DFT results

r2SCAN predicts that hexagonal yttrium tantalum oxide YTa7O19 (#188) (for T = 300 K) has a phononic part of the thermal conductivity for heat flow along the crystallographic a axis of 1.6 W/mK, a lattice contribution to the b-axis thermal conductivity of 1.6 W/mK and a κL along c of 3.3 W/mK.

r2SCAN+rVV10 predicts that alphaII-VO(PO4) (for T = 600 K) has a median vg of heat-carrying phonons along the direction of lowest κ of 1.9 km s⁻¹ and a median relaxation time of heat-carrying phonons along the lowest-κ direction of 5.6 ps.